Ti$_{2}$MnCu (Fm$\bar{3}$m, No. 225); r²SCAN; L* (CIELAB colour): 76; CIELAB a* (+ red, − green): 4; b* value: -2; CIE 1976 a,b chroma: 4
Ta2Mo3 (P4/mmm); r²SCAN; L* (CIELAB colour): 78; CIELAB a* (+ red, − green): 2; b* value: 2; CIE 1976 a,b chroma: 3
Sc4IrZn3 (P4/mmm); r²SCAN; L* (CIELAB colour): 74; CIELAB a* (+ red, − green): 0.00; b* value: 6; CIE 1976 a,b chroma: 6
Na2SnBr5 (Cmcm); r2SCAN+rVV10; L* (CIELAB colour): 39; CIELAB a* (+ red, − green): 1; b* value: 0.00; CIE 1976 a,b chroma: 1
Ta$_{2}$WRu$_{5}$B$_{2}$ (P4/mbm, No. 127); r²SCAN; L* (CIELAB colour): 79; CIELAB a* (+ red, − green): 0.00; b* value: -3; CIE 1976 a,b chroma: 3
BaLaMn$_{2}$O$_{6}$ (P4/mmm, No. 123); r2SCAN+U; L* (CIELAB colour): 45; CIELAB a* (+ red, − green): 15; b* value: 18; CIE 1976 a,b chroma: 23
Ba2Ca3Al5Si5 (P-6m2); r²SCAN; L* (CIELAB colour): 69; CIELAB a* (+ red, − green): -5; b* value: 3; CIE 1976 a,b chroma: 5
BiRh$_{3}$O$_{6}$ (Cmmm, No. 65); r²SCAN; L* (CIELAB colour): 65; CIELAB a* (+ red, − green): -4; b* value: -4; CIE 1976 a,b chroma: 6
Fe$_{6}$RhIr (P4/mmm, No. 123); r²SCAN; L* (CIELAB colour): 80; CIELAB a* (+ red, − green): 0.00; b* value: 4; CIE 1976 a,b chroma: 4
Sr$_{2}$NiAgP$_{2}$ (P$\bar{6}$m2, No. 187); r²SCAN; L* (CIELAB colour): 64; CIELAB a* (+ red, − green): -1; b* value: 1; CIE 1976 a,b chroma: 2
NiIr$_{3}$Zn$_{4}$ (I4/mmm, No. 139); r²SCAN; L* (CIELAB colour): 77; CIELAB a* (+ red, − green): 0.00; b* value: 2; CIE 1976 a,b chroma: 2
Pd$_{3}$ZnSb (P2$_{1}$/m, No. 11); r²SCAN; L* (CIELAB colour): 77; CIELAB a* (+ red, − green): 3; b* value: 5; CIE 1976 a,b chroma: 5
Sr$_{2}$LaN$_{2}$ (R$\bar{3}$m, No. 166); r2SCAN+rVV10; L* (CIELAB colour): 56; CIELAB a* (+ red, − green): -2; b* value: -1; CIE 1976 a,b chroma: 2
Sc$_{5}$Mg$_{4}$Ti (P4/mmm, No. 123); r²SCAN; L* (CIELAB colour): 79; CIELAB a* (+ red, − green): 2; b* value: 2; CIE 1976 a,b chroma: 3
Y$_{3}$Pt$_{8}$Cu (R3m, No. 160); r²SCAN; L* (CIELAB colour): 81; CIELAB a* (+ red, − green): -3; b* value: -1; CIE 1976 a,b chroma: 3
Sc$_{3}$Ni$_{7}$Ga$_{2}$ (R$\bar{3}$m, No. 166); r²SCAN; L* (CIELAB colour): 79; CIELAB a* (+ red, − green): 2; b* value: 4; CIE 1976 a,b chroma: 4
LaRhPtGa$_{2}$ (P4/nmm, No. 129); r²SCAN; L* (CIELAB colour): 76; CIELAB a* (+ red, − green): -1; b* value: -3; CIE 1976 a,b chroma: 3
BaSr2Ag2 (P21/m); r²SCAN; L* (CIELAB colour): 82; CIELAB a* (+ red, − green): -1; b* value: 9; CIE 1976 a,b chroma: 9
ReAl$_{6}$ (Cmcm, No. 63); r²SCAN; L* (CIELAB colour): 79; CIELAB a* (+ red, − green): 2; b* value: -1; CIE 1976 a,b chroma: 2
TiTaBi (P4/nmm, No. 129); r2SCAN+rVV10; L* (CIELAB colour): 72; CIELAB a* (+ red, − green): 3; b* value: -6; CIE 1976 a,b chroma: 6
YPd$_{2}$ZnGa$_{2}$ (P$\bar{3}$m1, No. 164); r²SCAN; L* (CIELAB colour): 84; CIELAB a* (+ red, − green): -2; b* value: 19; CIE 1976 a,b chroma: 20
Ca$_{2}$PtGe$_{2}$ (P4/mbm, No. 127); r²SCAN; L* (CIELAB colour): 72; CIELAB a* (+ red, − green): -3; b* value: -2; CIE 1976 a,b chroma: 4
scandium monotelluride (P$\bar{6}$m2, No. 187); r2SCAN+rVV10; L* (CIELAB colour): 66; CIELAB a* (+ red, − green): -2; b* value: -1; CIE 1976 a,b chroma: 2
Sc$_{2}$MgRh$_{4}$Zn (R$\bar{3}$m, No. 166); r²SCAN; L* (CIELAB colour): 76; CIELAB a* (+ red, − green): 1; b* value: 3; CIE 1976 a,b chroma: 3
Mg$_{4}$PdAg (F$\bar{4}$3m, No. 216); r²SCAN; L* (CIELAB colour): 90; CIELAB a* (+ red, − green): 0.00; b* value: 2; CIE 1976 a,b chroma: 2
dihafnium nitride (R$\bar{3}$m, No. 166); r²SCAN; L* (CIELAB colour): 76; CIELAB a* (+ red, − green): 2; b* value: 7; CIE 1976 a,b chroma: 7
Y$_{5}$HfIr$_{6}$ (Cmmm, No. 65); r²SCAN; L* (CIELAB colour): 75; CIELAB a* (+ red, − green): 8; b* value: 18; CIE 1976 a,b chroma: 20
YCoGa$_{5}$ (P4/mmm, No. 123); r²SCAN; L* (CIELAB colour): 79; CIELAB a* (+ red, − green): -1; b* value: -6; CIE 1976 a,b chroma: 6
La$_{3}$Ru$_{4}$P$_{4}$ (Immm, No. 71); r²SCAN; L* (CIELAB colour): 76; CIELAB a* (+ red, − green): -3; b* value: 3; CIE 1976 a,b chroma: 4
ScZr$_{3}$Rh$_{12}$ (P4/mmm, No. 123); r²SCAN; L* (CIELAB colour): 80; CIELAB a* (+ red, − green): 12; b* value: 3; CIE 1976 a,b chroma: 12
VNiPt (Pmmn, No. 59); r²SCAN; L* (CIELAB colour): 83; CIELAB a* (+ red, − green): 0.00; b* value: -5; CIE 1976 a,b chroma: 5
VMnRuAl (F$\bar{4}$3m, No. 216); r²SCAN; L* (CIELAB colour): 80; CIELAB a* (+ red, − green): 2; b* value: 5; CIE 1976 a,b chroma: 5